BLYP run on HfIrSn (F-43m, No. 216) (remark: doubtful: it includes the strain energy of another functional's geometry) finished: formation energy = -0.65 eV per atom
MACE-MPA-0 (machine-learned potential) run on Ir5NiSe8 (F-43m, No. 216) finished: formation energy = -0.24 eV per atom
PBEsol run on Sn7SSe5Te (R3m) finished: formation energy = -0.42 eV per atom
RPA@r2SCAN run on MnFe (C2/m, No. 12) (remark: doubtful: it includes the strain energy of another functional's geometry) finished: formation energy = 0.08 eV per atom
PET-OMat-S (machine-learned potential) run on Pd2PtCu5 (Cmmm, No. 65) finished: formation energy = -0.12 eV per atom
r²SCAN run on Zr8Ru3Pd (P4/mmm, No. 123) finished: formation energy = -0.46 eV per atom
LDA run on MoSe2 (P21/m, No. 11) (remark: doubtful: it includes the strain energy of another functional's geometry) finished: formation energy = -0.59 eV per atom; vs measured: MoSe2 (P63/mmc): formation enthalpy = -234.4 kJ/mol (298 K, fluorine combustion calorimetry)
r²SCAN run on Al2B2P3Sb (R3m, No. 160) finished: formation energy = -0.24 eV per atom
PBEsol+D3 run on Cd6SSeTe4 (P3m1, No. 156) (remark: doubtful: it includes the strain energy of another functional's geometry) finished: formation energy = -0.38 eV per atom
PET-OMAD-S (machine-learned potential) run on AgGaClBr3 (P1) finished: formation energy = -0.82 eV per atom
LDA+SOC run on InB2NSb2 (P3m1) (remark: doubtful: it includes the strain energy of another functional's geometry) finished: formation energy = 0.14 eV per atom
MACE-MPA-0 (machine-learned potential) run on PtRu8 (I4/mmm, No. 139) finished: formation energy = 0.07 eV per atom